Simulation summary

compound & system & theory & remark & result \\
\hline
bare Ru(0001) & reaction Ru(tmm)(CO)3 → Ru(tmm)(CO)2* + CO* (Ru(tmm)(CO)3 = tricarbonyl(trimethylenemethane)ruthenium) at a full inhibitor layer of benzoic acid (bound by PhCOOH → C7H5O2* + ½ H2; 1.9 per nm²), less one molecule per cell,, 1.57 nm² cell & rev-vdW-DF2//r2SCAN+rVV10 & not checked against measurements & reaction energy from the separated reactants to the adsorbed products -3.57 eV \\
clean (100)-oriented TiN surface & reaction C4H4N* + H2 → pyrrole + H* at a full inhibitor layer of pyrrole (bound by pyrrole → C4H4N* + ½ H2; 3.9 per nm²), supercell area of 1.78 nm² & r2SCAN+rVV10 & this method missed its lab check on layers' densities and losses & reaction energy from the separated reactants to the adsorbed products 0.18 eV; reaction energy from the separated reactants to the separated products 1.05 eV; by-product desorption energy 0.88 eV \\
amorphous HfO2 surface bearing 6.7 OH groups per nm² & reaction [C6H6N]* + HfCpCl3 → Cl* + [C6H6N]Hf(C5H5)Cl2 (HfCpCl3 = trichloro(cyclopentadienyl)hafnium) at a full inhibitor layer of aniline (bound by aniline + OH* → C6H6N* + H2O; 4.2 per nm²), less one molecule per cell,, supercell area of 1.19 nm² & optB88-vdW//r2SCAN+rVV10 & not checked against measurements; one patch of a glass that a learned potential made & reaction energy from the separated reactants to the separated products 0.34 eV \\
clean (110)-oriented RuO2 surface & reaction Hf(NMe2)4 → Hf(NMe2)3* + NMe2* (Hf(NMe2)4 = tetrakis(dimethylamido)hafnium), supercell area of 1.18 nm² & optB88-vdW//r2SCAN+rVV10 & not checked against measurements; its electronic state is in doubt; r2SCAN+rVV10's magnetism here may be an artefact & ΔEr for forming the adsorbed products from the non-interacting reactants, with the surface annealed -6.18 eV \\
amorphous MoO3 with 4.1 OH per nm² (a model of molybdenum's native oxide), carrying the product of Mo(MeCp)(CO)2(NO) → Mo(MeCp)(CO)(NO)* + CO & reaction Mo(MeCp)(CO)(NO)* + H2 → MoH(MeCp)(CO)(NO)* + H* (with that H on an atom that held the fragment, with further changes of bonds), supercell area of 1.46 nm² & optB88-vdW//r2SCAN+rVV10 & not checked against measurements; one patch of a glass that a learned potential made; other bonds change too; the precursor's own reaction is doubtful & reaction energy from the separated reactants to the adsorbed products -0.16 eV \\
Si(100)-(2×1), with one H on each dimer atom & reaction Si-H* + Ru(acac)2(CO)2 → Si-Ru(acac)(CO)2* + Hacac (Ru(acac)2(CO)2 = bis(acetylacetonato)dicarbonylruthenium), 2.36 nm² cell & HSE06-D3(BJ)//r2SCAN+rVV10 & not checked against measurements & reaction energy from the separated reactants to the adsorbed products -0.94 eV; reaction energy from the separated reactants to the separated products -0.99 eV; by-product desorption energy -0.05 eV \\
bare tungsten(110) & reaction MoF6 → MoF5* + F* at a full inhibitor layer of butanal (bound by butanal → C4H7O* + ½ H2; 4.0 per nm²), supercell area of 1.48 nm² & rev-vdW-DF2//r2SCAN+rVV10 & not checked against measurements & reaction energy from the separated reactants to the adsorbed products -1.10 eV \\
β-Si3N4(0001) with 6.0 OH and 6.0 NH per nm², carrying the product of O-H* + Ru(EtCp)(dmpd) → O-Ru(EtCp)* + Hdmpd & reaction Ru(EtCp)* + H2 → RuH* + EtCpH, supercell area of 1.50 nm² & ωB97M-V//r2SCAN+rVV10 & not checked against measurements; a structure isn't fully relaxed; the reference surface relaxed to a lower form; the slab has a lower form & reaction energy from the separated reactants to the separated products 3.35 eV; by-product desorption energy 3.04 eV \\
dehydrated amorphous SiO2 with 1.4 free OH groups per nm² and strained, exposed Si atoms & reaction O-H* + RuCp2 → O-Ru(C5H5)* + CpH (RuCp2 = bis(cyclopentadienyl)ruthenium), supercell area of 1.45 nm² & optB88-vdW//r2SCAN+rVV10 & not checked against measurements; one patch of a glass that a learned potential made; the slab has a lower form & reaction energy from the separated reactants to the adsorbed products 0.09 eV; reaction energy from the separated reactants to the separated products 1.65 eV; by-product desorption energy 1.56 eV \\
bare Cu(111) & reaction Si(NCO)4 → Si(NCO)3* + NCO* at a full inhibitor layer of butanethiol (bound by BuSH → C4H9S* + ½ H2; 6.1 per nm²), less one molecule per cell,, 1.48 nm² cell & optB88-vdW//r2SCAN+rVV10 & not checked against measurements & reaction energy from the separated reactants to the adsorbed products 1.23 eV \\
bare c-TaN(100) (distorted) & reaction MoCl5 → MoCl4* + Cl*, supercell area of 1.54 nm² & rev-vdW-DF2//r2SCAN+rVV10 & not checked against measurements; a structure isn't fully relaxed; its electronic state is in doubt; the ideal slab's distortion is peculiar to this cell & reaction energy from the separated reactants to the adsorbed products -7.67 eV \\
bare Mo(110) & reaction WCl5 → WCl* + Cl* + Cl* + Cl* + Cl*, 1.12 nm² cell & r2SCAN+rVV10 & not checked against measurements & reaction energy from the separated reactants to the adsorbed products -8.46 eV \\
amorphous Al2O3 surface bearing 7.2 OH groups per nm² & reaction C5H7O2* + H2O → Hacac + OH* at a full inhibitor layer of acetylacetone (enol) (bound by Hacac + OH* → C5H7O2* + H2O; 3.6 per nm²), supercell area of 1.11 nm² & r2SCAN+rVV10 & this method missed its lab check on layers' densities and losses; one patch of a glass that a learned potential made; the gaseous product is hardly bound there; the slab has a lower form & reaction energy from the separated reactants to the adsorbed products 0.32 eV \\